[PET-OMAD-S (machine-learned potential)] Hf6Ti6Al3In (Fmm2): volume = 18.5 Å³/atom
[r²SCAN+rVV10] cubic RhCoZnGa (F4̄3m, No. 216), neutral missing Ga atom, supercell size: 32 atoms (remark: doubtful): density of states within about 0.4 eV of the Fermi level = 0.702 states/eV per atom
[SG4] hexagonal Ti₂Sn (P6₃/mmc, No. 194): density of states within about 0.4 eV of the Fermi level = 0.941 states/eV per atom
[r²SCAN+D3(BJ)] LaAgF4 (P4/mmm): mean electron effective mass = 0.57 m_e